| formula | symmetry | experiment | method | E_form [eV atom⁻¹] |
|---|---|---|---|---|
| CaSO4 | #141 | CaSO4 (anhydrous, Cmcm): formation enthalpy = -1432.7 kJ/mol, or -2.4748 eV/atom (298 K) | DFT (PBEsol) | -2.32 |
| Au2ZrP2 | P-3m1 | - | PET-OMat-S (machine-learned potential) | -0.40 |
| Li6InSn | #187 | - | r²SCAN+D3(BJ) | -0.34 |
| ordered HgS0.5Se0.5 | #122 | - | hybrid DFT (HSE06) | -0.28 |